In5CoCa (space group #123) was studied in r²SCAN, where its magnitude of the Co quadrupole coupling constant equals 8.21 MHz and its frequency of the uppermost Co NQR line equals 1.76 MHz.

Within r²SCAN, InZnCu6 (space group #187) is found to have a magnitude of the In quadrupole coupling constant of 21.6 MHz and a frequency of the uppermost In NQR line of 3.61 MHz.

Within r2SCAN+rVV10, Cs2NiP2S6 (space group P21/c) is found to have a magnitude of the Ni quadrupole coupling constant of 12.6 MHz, a frequency of the uppermost Ni NQR line of 6.45 MHz, a zz component of the P electric-field-gradient tensor in its principal axis system of -1.53 ×10²¹ V/m² and a (Vxx − Vyy)/Vzz at the P site of 0.51.

ZnMg4Ca2 (space group #166) was studied in r²SCAN, where its magnitude of the Zn quadrupole coupling constant equals 0.826 MHz and its frequency of the uppermost Zn NQR line equals 0.248 MHz.